Compound; Space group; System; Method; Remark; Result
gaseous tris(N,N'-diisopropylformamidinato)indium (In(iPr-fmd)3); -; In atom (bonded to 6 N), free gas-phase molecule; RPBE ΔSCF on r²SCAN+rVV10 geometries; "its lab check passed, but lacked some of these elements; its calibration, in a metal, may not carry over"; In 3d5/2 core-electron binding energy (CEBE) relative to vacuum after calibration to a single measured line 449.07 eV
amorphous InGaZnO4 generated with a cooling rate of 3 K/ps; -; O atom (bonded to 2 Ga and 1 Zn at 1.85 to 1.93 Å), undefected host, quenched structure no. 7; LAK on r²SCAN geometries; "such values missed their lab check; a learned potential made the glass"; oxygen-17 quadrupolar coupling C_Q 3.56 MHz
Cl2 adsorption on hydroxylated hexagonal La2O3(0001), OH coverage 10.0 nm⁻²; -; adsorbed without dissociation, 0.83/nm²; rev-vdW-DF2//r²SCAN+rVV10; "not checked against measurements; one of several forms of this termination; the surface is metastable, as it has a lower form; at best metastable, as a reacted form is lower in r2SCAN+rVV10; a bond of the surface opens"; adsorbate binding energy Eb (more negative = stronger binding) -0.86 eV
the gas-phase dissociation MoO2Cl(OtBu)⁻ → MoO2Cl⁻ + OtBu; -; -; ωB97M-V//ωB97X-D3(BJ); "not checked against measurements; a ground state's spin is unsure"; reaction energy for dissociation at 0 K 3.72 eV
one NO molecule on free-standing monolayer h-BN with a triangular nine-atom hole (six B and three N) whose 9 rim atoms each carry one H; -; in its physisorption well on the way in; RPBE-D3(0) on r²SCAN+rVV10 geometries; -; M_tot (spin) 1 μB
amorphous mixed oxide of indium, gallium and zinc in the atomic proportions 2:1:1; -; "Ga atom (bonded to 5 O; 2.33 Å from the defect) at an O vacancy (charge +2; the missing O was bonded to 2 Ga and 1 Zn; nearest metals Zn at 2.0 Å, Ga at 2.2 Å, Ga at 2.3 Å, Ga at 2.5 Å and Ga at 3.3 Å)"; HSE06 on r²SCAN geometries; "such values missed their lab check; a learned potential made the glass"; C_Q (e²qQ/h) of ⁷¹Ga -16.1 MHz
cubic InP; F-43m, #216; fluorine dopant on a phosphorus site (F_P), neutral charge state, relaxed off-site F, interstitial-vacancy-like configuration; HSE06 hybrid DFT; -; "F–In distance for the 2 nearest In atoms among the neighbors of F and of its initial site 2.22 Å; d(F–In) for the 3rd–4th closest In atoms among the neighbours of F and of its original site 3.11 Å"
anatase TiO2 with 1 Si for Ti in 8 formula units; -; (101) film at 0% biaxial strain, space group P-42m; DFT-LDA; not checked against measurements; "strain energy E_strain relative to the zero-stress cell 0.0 meV per formula unit; average in-plane stress (tensile positive) 0.0 GPa"
the reaction BH2OC(CH3)(CHC(CH3)(O))* → BHOC(CH3)(CHC(CH3)(O))* + H* on Ru(0001); -; -; RPBE//rev-vdW-DF2; the top lies below the separated reactants or products; "activation energy from the adsorbed reactant -0.01 eV; transition-state energy referenced to the vapour-phase reactant -0.56 eV"
HfO2/SiO2 gate stack on Si(110); -; "O atom (bonded to 1 Si at 1.60 Å and 1 Hf at 1.95 Å with an angle of 172°; 1.6 Å into the amorphous HfO2 from the SiO2/HfO2 interface nearest the channel's lower face) in a stack"; HSE06 hybrid DFT; one small model of the interface; IAO atomic charge of oxygen in the electronic ground state -0.85 e
Yb-doped monoclinic Hf0.5Zr0.5O2 (P21/c) with Yb on 6.25% of cation sites and charge-compensating vacancies on 1.56% of O sites; -; fully relaxed, single Hf15Zr15Yb2O63 SQS; r2SCAN meta-GGA; not checked against measurements; "minimum pseudocubic lattice parameter 5.154 Å; median of the three pseudocubic lattice parameters 5.205 Å; max(apc, bpc, cpc) 5.327 Å"
bare Mo(110) surface; -; "Co atom (in C5H5Co; bonded to 5 C, and to 4 Mo of the surface) of the adsorbed product of the step Co(C5H5)(CO)* → Co(C5H5)* + CO* (earlier: CoCp(CO)2 dissociates at its bond to CO), surface coverage 0.89 nm⁻²"; r²SCAN+rVV10; the product may have lower forms; "shortest Co–C bond length 2.08 Å; max. Co-C bond distance 2.10 Å; minimum adsorbate–substrate bond length d(Co–Mo) 2.34 Å; maximum Co–Mo bond distance to the substrate 2.85 Å; z coordinate relative to the highest non-hydrogen atom of the slab without adsorbate 1.8 Å"
Al3Lu; Pm-3m, #221; lutetium monovacancy (V_Lu); RPBE + dilute-defect thermodynamics with r²SCAN vibrations; the same calculation in r2SCAN missed its lab check on diffusion in compounds; "lg cd at thermal equilibrium, 400 °C, stoichiometric material, cd per lattice site -8.7; log10 of the equilibrium defect concentration per lattice site at 400 °C with 0.2 at.% excess Al -3.4; log10 of the equilibrium defect concentration per lattice site at 400 °C with 0.2 at.% excess Lu -15.8"
the aqueous cleavage of the Si-Cl bond of SiH2(SiH3)-Cl (a cluster model of silicon after a halogen's etch) by water; -; 3 further explicit waters, in pure water, associative path; PBE0-D3(BJ)/SMD//B3LYP-D4; "this method missed its lab check; the change with temperature is unreliable; rough, as its top isn't a saddle"; "per-bond log10 TST rate (rate in s⁻¹) in water alone at T = 80 °C 8.2; per-bond log10 TST rate (rate in s⁻¹) in water alone at T = 160 °C 7.9"
gaseous TiCl(NMe2)2; -; name: chlorobis(dimethylamido)titanium; ωB97X-D3(BJ); -; "distance between the titanium and chlorine atoms 2.265 Å; r(Ti-N) (center to ligand) 1.888 Å; angle between the Ti–Cl and Ti–N bonds 120 deg; θ_N-Ti-N 121 deg"
reaction Al(N(CH3)2)2* → Al(N(CH3)2)* + N(CH3)2* on Al-terminated RuAl(100); -; -; optB88-vdW//rev-vdW-DF2; this method puts whole depositions too far uphill; ΔEr (each adsorbed species calculated separately) 0.52 eV
gas-phase dissociative electron attachment e⁻ + ZnCp2 → ZnCp + Cp⁻; -; -; B2GP-PLYP-D3(BJ)//ωB97X-D3(BJ); not checked against measurements; reaction threshold energy from thermochemistry at 0 K 0.72 eV
gaseous HfCp(OH)3; -; name: (cyclopentadienyl)trihydroxohafnium; ωB97X-D3(BJ); -; "min. Hf-C distance (centre to ligand) 2.515 Å; longest Hf(center)–C(ligand) distance 2.526 Å; r(Hf-O) (center to ligand) 1.945 Å; min ∠(Cp–Hf–O) 113 deg; greatest angle between the Hf–Cp and Hf–O vectors 114 deg; θ_O-Hf-O 105 deg"
gas-phase reaction Al(CH3CH(CH3)O)(CH3)2 + Si(OH)(OSiH3)3 → Al(OSi(OSiH3)3)(CH3)2 + CH3CH(CH3)OH; -; "second reactant: a molecular model of a lone silanol; surface modeled: silica"; ωB97X-D3(BJ); -; "d(H–O) of the new bond in the second product 0.96 Å; Mayer bond order of the second product's new hydrogen–oxygen bond 0.98"
layered hexagonal (held flat) GaN with B on 20.8% of the cation sites; -; stress-free, one quasi-random Ga38B10N48 cell; HSE06 on r²SCAN+rVV10 geometries; not checked against measurements; "valence band offset relative to the wurtzite phase (anion-aligned) 0.02 eV; CBM relative to wurtzite CBM (aligned at the anions) -0.53 eV"
water-solvated [VO(C2O4)(OH)(H2O)2] complex; -; "octahedral, singlet, ligand bound by 2 carboxyl O; ligand, in any protonation state: oxalate"; B3LYP-D4/C-PCM with 12 explicit outer waters; -; "average bond distance between V and the carboxyl O of the ligand 1.975 Å; average V=O bond length 1.580 Å; mean vanadium–oxygen distance for coordinated OH⁻ 1.759 Å; V–water bond distance (avg.) 2.144 Å; total number of HBs donated to the outer solvating waters 5; total number of HBs accepted from the outer solvating waters 4"
Si(100)-p(2×2) (clean, buckled dimers); -; "surface Si atom (bonded to 3 Si, and to F of the adsorbate; 0.3 Å below the adsorbate-free surface's top heavy atom) beside reacted SiMe3F (split into C3H9Si (on Si) and F (on Si)), surface coverage 0.85 nm⁻²"; PBEsol ΔSCF on r²SCAN+rVV10 geometries; "its lab check passed, but had no case like this; other products may be lower"; "Si 2p3/2 binding energy (referenced to the vacuum level of the adsorbate-free surface, calibrated to one measured line) 105.27 eV; Si 2p3/2 binding energy shift relative to the substrate peak 0.93 eV"
Zr–N bond breaking by HF2⁻(aq) in the Zr(OH)3-NH2 cluster model of an oxidized Zr nitride surface; -; with 3 extra explicit water molecules and 1 M etchant, route where the new group first attaches to the metal; r²SCAN-D4/SMD//B3LYP-D4; "this method missed its lab check; includes the metal's uptake of water; the metal may hold too few waters"; Gibbs free energy of the product complex relative to the separated reactants at 25 °C -146.1 kJ mol⁻¹
fluorinated α-Al2O3(0001), θ(F) = 15.3 nm⁻²; -; "ligand transfer F* + SiCl4 → Cl* + SiFCl3, which hands Cl to a top Al atom (originally bonded to 3 O and 3 F; already with 1 Cl in place of as many F), 1.37 nm² supercell"; RPBE//r²SCAN+rVV10; "not checked against measurements; a surface atom is also pulled from its site; the product has a lower form"; "energy of the separated products relative to the separated reactants 0.79 eV; ΔE_des of the gaseous product -0.24 eV"
pristine W(110); -; "reaction SiPh(OMe)3 → C9H13O3Si* + H* (by C-H scission; SiPh(OMe)3 = trimethoxy(phenyl)silane), surface cell area 1.13 nm²"; RPBE//r²SCAN+rVV10; "r2SCAN+rVV10 missed its lab check on barriers; crowded by its periodic images"; "activation barrier from the adsorbed state 0.91 eV; saddle-point energy relative to the isolated reactants -0.28 eV"
formation of neutral [Cd(HPO4)(H2O)5] and H⁺ from the [Cd(H2PO4)(H2O)5]⁺ cation in water; -; ligand, in any protonation state: phosphate; ωB97M-V/SMD//B3LYP-D4 with 12 explicit outer waters plus a DLPNO-CCSD(T) correction found without them; "the same calculation in ωB97M-V/SMD missed its lab check; the method's mean absolute error on like measurements is 1.9 log units"; pK_a at 25 °C 5.1
clean In2O3(111) surface of the bixbyite phase; -; reaction In* + 3 HCl(g) + NMe3(g) → In vacancy holding 3 H + InCl3(NMe3)(g) at a top In atom (originally bonded to 5 O), 1.78 nm² supercell; rev-vdW-DF2//r²SCAN+rVV10; "not checked against measurements; the last uptake includes an O atom's return to its site"; overall reaction energy per atom removed -2.72 eV
gas-phase ion-pair formation e⁻ + In(dmp) → In⁻ + dmp⁺ (rearranged) + e⁻; -; dmp: 3-dimethylaminopropyl; ωB97M-V//ωB97X-D3(BJ); "not checked against measurements; an atom's spin-orbit lowering may be too small"; reaction threshold energy from thermochemistry at 0 K 7.16 eV
oxygen interstitial defect in amorphous In-Ga-Zn oxide of metal composition In:Ga:Zn = 3:2:1; -; where, in charge state 0, a peroxide bond joins an O with 2.13 and 2.27 Å bonds to In and an O with 2.23, 2.25 and 2.34 Å bonds to In; HISS; "a learned potential made the glass; not checked against measurements, and a related check on crystals missed; one site in one model"; "transition level ε(−2/0) measured down from the CBM 1.44 eV; transition level ε(−2/0) measured from the VBM 1.96 eV"
the Σ17 (223)[1-10] symmetric tilt grain boundary in fcc Au; -; -; PBEsol + Landauer transport; the same calculation in r2SCAN missed its lab check; "specific resistance 0.219 fΩ m²; mean electron reflection probability 15.7 %; Landauer conductance divided by cross-sectional area 0.7168 ×10¹⁵ S/m²"
gas-phase reaction SiMe3(iPr) → SiMe3 + iPr; -; -; a collision-limit estimate on PBE0-D3(BJ); not checked against measurements; "log10 of an upper bound on the high-pressure rate constant in s⁻¹ at 200 °C -16.8; log10 of an upper bound on the high-pressure rate constant in s⁻¹ at 300 °C -10.4; log10 of an upper bound on the high-pressure rate constant in s⁻¹ at 400 °C -6.0"
HfB2; P6/mmm, #191; neutral hafnium monovacancy (V_Hf); optB86b-vdW on r²SCAN geometries; "not checked against measurements; may not be converged with the cell's size"; formation energy relative to bulk Hf 4.76 eV